Computed values

At the HSEsol level, neutral V$_{\mathrm{Nb}}$ (site 4 of 6) in ordered NbAs$_{0.125}$P$_{0.875}$ in Amm2, orthorhombic (32-atom cell) shows an average DOS within approximately ±0.4 eV of the Fermi level of 0.319 states/eV per atom.
At the DFT (PBEsol) level, ordered ZnS$_{0.25}$Te$_{0.75}$ in I$\bar{4}$2m, tetragonal shows a calculated energy gap of 1.3 eV.
According to PBEsol+SOC, scandium silver silicide (Sc$_{2}$AgSi$_{2}$) in P4/mbm, tetragonal has an average DOS within approximately ±0.4 eV of the Fermi level of 0.492 states/eV per atom.
According to DFT (PBEsol), Al substituting for Ga (site 3 of 7) in Mg3Ga13 in Amm2 (1 in 26) has an average DOS within approximately ±0.4 eV of the Fermi level of 0.363 states/eV per atom.
At the rVV10 level, Ca$_{\mathrm{Pu}}$ in PuNiGa intermetallic in P31m, trigonal (1 in 9) (remark: not the ground state; doubtful: it includes the strain energy of another functional's geometry) shows a substitutional energy of 0.1 eV.
According to DFT (r2SCAN), I$_{\mathrm{Se}}$ (next to 1 Sb and 2 Y) in YK$_{2}$SbSe$_{4}$ in P2/m, monoclinic (1 in 16) (remark: doubtful: the cells may differ in a second way, such as a distortion that only some of them made, so their differences needn't come from the stated change) has a calculated largest energy gap near the Fermi level of 1.654 eV.
According to r²SCAN+rVV10, Co$_{\mathrm{B}}$ in zinc-blende BN (3.7% Co) has a net μ$_{spin}$ per cell of 2 μB and a highest spin moment of any atom of 1.483 μB.
At the DFT (PBEsol) level, K$_{2}$RbTeH in P4/mmm, tetragonal shows an average high-frequency dielectric constant of 3.983 and a mean long-wavelength refractive index of 1.996.
At the vdW-DF2 level, yttrium oxide (YO$_{2}$) in C2/m, monoclinic (remark: doubtful: it includes the strain energy of another functional's geometry) shows a ΔE$_{f}$ of -3.3 eV per atom.
At the hybrid DFT (HSE06) level, the (11$\bar{2}$0) surface of ordered AlP$_{0.2}$As$_{0.2}$Sb$_{0.6}$ in R3m, rhombohedral (6.3 Å film) shows an electron affinity (EA) of 4.8 eV.
According to rVV10, a 2D sheet of tin zirconium fluoride (Sn$_{2}$ZrF$_{8}$) in C2/m, monoclinic (2 layers) has an ionization energy of 6.6 eV.
According to hybrid DFT (HSE06), the (11$\bar{2}$0) surface of AgCu$_{3}$Al$_{3}$ intermetallic in R3m, rhombohedral (4.1 Å film) has a calculated energy gap of 0.0 eV.
According to hybrid DFT (HSE06), Ca$_{2}$Pd$_{2}$Ag intermetallic in Immm, orthorhombic has an average DOS within approximately ±0.2 eV of the Fermi level of 0.265 states/eV per atom.
According to hybrid DFT (HSE06), Be$_{\mathrm{B}}$ in In$_{3}$BN$_{4}$ in P$\bar{4}$3m, cubic (1 in 8) (remark: doubtful: the run may have ended in a false, metastable or unconverged electronic or spin state) has a calculated energy gap between occupied and unoccupied states of 0.000 eV.
According to DFT (PBEsol), monoclinic Na2ScSbSe2S2 in P2/m has a speed of sound (longitudinal, polycrystalline) of 4.589 km s⁻¹, a S-wave velocity of the polycrystalline material of 2.678 km s⁻¹ and a Debye temperature from elastic constants of 313.1 K.
According to PET-OMat-S (machine-learned potential), BaZnIn$_{3}$ intermetallic in I4mm, tetragonal has a V/N of 28 Å^3/atom.
According to DFT (r2SCAN), Ag$_{\mathrm{Rh}}$ in HfRh$_{4}$Zn$_{2}$Al intermetallic in P4/mmm, tetragonal (1 in 16) has a lattice parameter along the a axis of 4.284 Å, a c-axis lattice parameter of 6.220 Å, a mean dopant–neighbour distance over the 14 closest atoms of 2.851 Å and an atomic volume change ΔΩ/Ω$_{0}$ of 0.870 %.
According to SOGGA, Sn2O3 in R-3 has a harmonic mean of the directional hole effective masses of 0.684 m_0.
According to DFT (r2SCAN), neutral Al$_{\mathrm{i}}$ in Ca$_{2}$IrPt$_{3}$Al$_{4}$ intermetallic in P$\bar{4}$m2, tetragonal (30-atom cell) has an average DOS within approximately ±0.4 eV of the Fermi level of 0.389 states/eV per atom.
At the DFT (r2SCAN) level, TaIr3Si2 in P4/mmm shows a lattice parameter along the a axis of 2.835 Å, a c-axis lattice parameter of 10.37 Å, a crystal density of 16.21 g cm⁻³, a mean nearest-neighbour distance of 2.566 Å and an average bond length from Ir to its 13 closest atoms of 2.745 Å.
According to rMS-RPBEl, Br$_{\mathrm{Cl}}$ (1-fold site) in potassium niobium chloride (K$_{2}$NbCl$_{6}$) in P4/mnc, tetragonal (1 in 24) (remark: doubtful: it includes the strain energy of another functional's geometry) has a substitutional energy of 0.4 eV.
At the MS1 level, a film, in (11$\bar{2}$0) orientation, of titanium selenide (TiSe) (about 8 Å thick, with Te for the outermost Se) shows an average DOS within approximately ±0.2 eV of the Fermi level of 0.688 states/eV per atom.
At the AM05 level, barium strontium oxide (Ba$_{2}$Sr$_{2}$O$_{3}$) in Cmm2, orthorhombic (remark: doubtful: it includes the strain energy of another functional's geometry) shows an energy of mixing ΔE$_{mix}$ (reference states: Ba$_{4}$O$_{3}$ and Sr$_{4}$O$_{3}$, both in space group P$\bar{4}$3m) of 10.22 meV atom⁻¹.
According to DFT (r2SCAN), Sn$_{\mathrm{In}}$ (site 1 of 3) in Pt$_{3}$In$_{2}$ intermetallic in P6$_{3}$/mmc, hexagonal (1 in 16) has a substitutional energy of 0.2 eV.